[r2SCAN+rVV10] zinc-blende CdS (F-43m): maximum directional lattice thermal conductivity at 300 K from the Boltzmann transport equation with r2SCAN = 12.69 W/(m·K)
[Boltzmann equation in PET-MAD, on a structure that the potential relaxed and DFT didn't] AlLu₃O₆ (R3̄), temperature: 300, grain: 20: orientationally averaged lattice thermal conductivity κ_lat with grain-boundary scattering (d = 20 nm, T = 300 K, ML potential, BTE) = 2.76 W/(m·K)
[DFT-HSE06] chalcopyrite copper gallium sulfide: highest principal lattice thermal conductivity at 300 K from the Peierls–Boltzmann equation with the HSE06 hybrid functional = 10.18 W/(m·K)
[r2SCAN+U] Ni₄Li₃SbO₈ (C2/m): r2SCAN+U BTE phonon MFP at 50% thermal conductivity accumulation at 300 K = 21.5 nm, four-phonon contribution to the total scattering of heat-carrying phonons at 300 K (r2SCAN+U) = 22.46 %
[DFT-r2SCAN] (001)-oriented In₅Au₃La₂ surface (Cmc2₁): surface energy γ = 0.91 J/m²
[Boltzmann equation in the hybrid HSE06] CuGa2AsSe2 (I-4m2), temperature: 300: direction-averaged lattice thermal conductivity κ_lat at 300 K from the HSE06 phonon BTE = 8.60 W/(m·K), lowest directional lattice thermal conductivity at 300 K from the Boltzmann transport equation with HSE06 = 6.21 W/(m·K), lattice thermal conductivity anisotropy ratio κ_max/κ_min at 300 K (BTE, HSE06) = 1.58, mean frequency-normalised phonon linewidth at 300 K from HSE06 Boltzmann transport = 1.51 %, fractional contribution of the wave-like channel to κph at T = 300 K (BTE, HSE06 force constants) = 1.07 %
[DFT-r2SCAN] (001)-oriented Zn₁₀YCa surface (Pmmm): work function φ = 3.03 eV
[harmonic phonons in HSE06 (as a correction to r2SCAN's)] moganite (silica) (C2/c): first moment of the normalized HSE06 phonon DOS = 566 1/cm, vibrational zero-point energy (ZPE) with the HSE06 hybrid functional = 105.3 meV per atom, lowest phonon frequency at cell-doubling wavevectors (HSE06, negative if imaginary) = 55 1/cm, highest HSE06 phonon frequency = 1264 1/cm, HSE06 rms displacement of O along one axis at 0 K = 0.0623 Å, average force constant of oxygen (HSE06) = 422 N/m